Crystal; Case; Theory; Remark; O 1s binding energy shift without final-state effects, relative to the O average in the defect-free film [eV]; O 1s binding energy shift without final-state effects, relative to the same atom in the absence of the defect [eV]
reduced-density amorphous InGaZnO4 (ρ = 5.53 g cm⁻³); "O atom (bonded to 1 In, 1 Ga and 1 Zn; 2.79 Å from the defect) at an O vacancy (charge +2; the missing O was bonded to 1 In, 2 Ga and 1 Zn; nearest metals In at 2.4 Å, Ga at 2.5 Å, Zn at 2.5 Å, Ga at 2.7 Å and Ga at 3.3 Å)"; r²SCAN; "not checked against measurements; a learned potential made the glass; without the cell's charged background, about 0.2 eV higher per unit of positive charge; with the core hole its sign may differ"; 0.01; 0.29